formula	case	theory	remark	activation energy with respect to the adsorbed reactant [eV]	energy of the transition state above the separated reactants [eV]	energy barrier of the reverse surface reaction, from adsorbed products [eV]	E_a,overall incl. desorption (largest energy increase from any state to a later one) [eV]
hydroxylated α-cristobalite SiO2(101) with 4.9 single silanols per nm²	reaction O-H* + MoOCl4 → O-MoOCl3* + HCl (first ligand exchange), cell cross-section 1.63 nm² parallel to the surface	rev-vdW-DF2//r²SCAN+rVV10	r2SCAN+rVV10 missed its lab check on barriers	0.55	-0.21	0.42	0.77
Si(001)-(2×1)-Br surface	reaction H(g) + Br* → HBr(g) (abstraction by a radical) at a surface Si atom, cell cross-section 2.36 nm² parallel to the surface	rev-vdW-DF2//r²SCAN+rVV10	r2SCAN+rVV10 missed its lab check on barriers	0.00	-0.08	0.69	0.28